First-principles data

Compound & Symmetry & System & Theory & Remark & Principal ²⁷Al hyperfine value (smallest in size) [MHz] & Principal ²⁷Al hyperfine value (middle in size) [MHz] & Principal ²⁷Al hyperfine value (largest in size) [MHz] \\
\hline
wurtzite aluminum nitride & P63mc & S at the N position next to an Al vacancy (S_N–V_Al), charge 0, spin 1, about Cs symmetry, nucleus: Al with 4 N at 1.88 to 1.89 Å, 1.88 Å from the atom with the most spin, mean of 2 alike & HSE06 & the isotropic part lacks core polarization & -13.7 & -15.2 & -15.3 \\